formula, symmetry, system, method, remark, result
ordered Mg0.75Zn1.25PtO4, "P2/m, no. 10", start: r²SCAN, G0W0@r2SCAN, -, minimum direct G0W0 band gap (r2SCAN starting point) 3.02 eV; difference between the direct and fundamental band gaps (G0W0 from r2SCAN) 0.02 eV
fcc Fe23B6, -, -, r²SCAN, -, shear modulus 91 GPa; tensile modulus 235 GPa
Ba4Ni3Cr(P2O7)4, "P1, no. 1", -, r2SCAN+U, -, formation energy per atom -2.7 eV atom⁻¹
Mg3InTe4, "Pm-3m, no. 221", point defect H(i), r²SCAN, in a cell of 8 atoms, binding energy of an extra hydrogen atom to the host lattice -0.31 eV; ΔV on adding one H atom 57.6 Å^3
CaBePF, "P4/nmm, no. 129", -, HSE, -, formation energy per atom -2.0 eV atom⁻¹
BaBi2Te2O12, "P-3, no. 147", -, HSE, -, calculated electronic band gap 2.9 eV
Sr2MgCdAs2Se, "P2/m, no. 10", -, r²SCAN, -, formation energy per atom -1.4 eV atom⁻¹
Mo2AlB2(001) surface, "Pmmn, no. 59", -, r²SCAN, -, surface energy 1.9 J/m2
Sc4Mo12N21, "Cm, no. 8", -, GGA-PBEsol, -, mean atomic volume 10 A^3/atom
La8Pd9Se12(001) surface, "I-42d, no. 122", -, r²SCAN, perhaps lowered by a distortion, surface energy 0.7 J/m2
Ca9W2O9, "P4/nmm, no. 129", -, r²SCAN, -, bulk modulus B 130 GPa
CsYbGaSe3, "Cmcm, no. 63", -, r²SCAN, -, mean atomic volume 32 A^3/atom